DFT results

Crystal & Space group & Case & Functional & Remark & Substitution energy [eV] \\
\hline
Ca3HfN6Zr2 & C2/m & S-for-N substitution (S_N) (next to 3 Ca, 2 Hf and 1 Zr), 1 in every 18 substituted & hybrid DFT (HSE06) & doubtful: it includes the strain energy of another functional's geometry & 0.41 \\
C2HfS2Sc3 & P3m1 & Se-for-S substitution (Se_S) (next to 3 Hf and 3 Sc), 1 in every 8 substituted & DFT (r2SCAN) & - & 0.80 \\
Mg3Rh4V & R-3m & Au-for-Rh substitution (Au_Rh) (next to 7 Mg, 6 Rh and 1 V), 1 in every 16 substituted & hybrid DFT (HSE06) & - & 0.53 \\
Pt2S5SeTi & P3m1 & P-for-Se substitution (P_Se), 1 in every 4 substituted & PET-OMat-S+D3(BJ) (machine-learned potential) & - & 1.42 \\
Ge2Si & P1 & C-for-Ge substitution (C_Ge) (site 2 of 8), 1 in every 16 substituted & rev-vdW-DF2 & doubtful: it includes the strain energy of another functional's geometry & 1.91 \\
NiRuScZn & F-43m & Hf-for-Sc substitution (Hf_Sc), 1 in every 8 substituted & PET-MAD-S 1.6 (machine-learned potential) & - & -0.24 \\
Ag2Al2STe3 & C2 & P substituting for S, 1 in 6 & DFT (r2SCAN) & - & 1.85 \\
AsIn7P6 & Imm2 & Ge-for-P substitution (Ge_P) (site 3 of 3), 1 in every 12 substituted & PBEsol+D3(BJ) & doubtful: it includes the strain energy of another functional's geometry & 1.30 \\
Cu2KNbSe4 & Pm & As-for-Se substitution (As_Se) (next to 1 Cu and 1 Nb), 1 in every 16 substituted & DFT (r2SCAN) & - & 2.01 \\
AuZr & P4/mmm & Ag-for-Au substitution (Ag_Au), 1 in every 16 substituted & r2SCAN+SOC & doubtful: it includes the strain energy of another functional's geometry & 1.01 \\
Mg7Sb & P-6m2 & In substituting for Mg (site 2 of 3), 1 in 42 & hybrid DFT (HSE06) & doubtful & -0.43 \\
Pt7Rh2 & P-31m & Ni-for-Pt substitution (Ni_Pt) (next to 6 Pt and 6 Rh), 1 in every 21 substituted & PET-OMat-S (machine-learned potential) & - & -0.03 \\
chalcopyrite copper aluminum ditelluride & - & Ni-for-Cu substitution (Ni_Cu), 1 in every 8 substituted & hybrid DFT (HSE06) & doubtful: it includes the strain energy of another functional's geometry & 0.04 \\
ClLuO4W & P-1 & I-for-Cl substitution (I_Cl), 1 in every 4 substituted & DFT-PBEsol & - & 1.13 \\
WAs2 & C2/m & Mn substituting for W, 1 in 12 & hybrid DFT (HSE06) & - & 0.05 \\
fluorite-type platinum dialuminide & Fm-3m & Sn-for-Pt substitution (Sn_Pt), 1 in every 16 substituted & DFT-PBEsol & doubtful & 2.58 \\
Sr2Al3Sn & R-3m & Ca substituting for Sr, 1 in 8 & PET-OMat-S (machine-learned potential) & - & -0.03 \\
IrNi & R-3m & Cu-for-Ni substitution (Cu_Ni), 1 in every 16 substituted & DFT (LDA) & doubtful: it includes the strain energy of another functional's geometry & 0.22 \\
NiAs-type AlAs & P63/mmc & Br substituting for As, 1 in 24 & DFT-PBEsol & - & -0.59 \\
AsGa2In3Sb4 & P1 & Si-for-In substitution (Si_In) (next to 1 As and 3 Sb), 1 in every 9 substituted & optB88-vdW & doubtful: it includes the strain energy of another functional's geometry & 0.96 \\
TiZnIn2 & P4/mmm & Au substituting for Zn, 1 in 8 & DFT (r2SCAN) & - & -0.59 \\
N6Nb3Ta2V & P-6m2 & Sn-for-Nb substitution (Sn_Nb) (site 2 of 2), 1 in every 12 substituted & DFT (r2SCAN) & - & 5.73 \\
PtS4Sn & P-3m1 & As-for-S substitution (As_S) (site 1 of 4), 1 in every 24 substituted & PET-OMat-S+D3(BJ) (machine-learned potential) & - & 1.66 \\
Sb6Se2Te7 & P1 & Bi-for-Sb substitution (Bi_Sb) (site 6 of 6), 1 in every 12 substituted & DFT (LDA) & doubtful: it includes the strain energy of another functional's geometry & -0.24 \\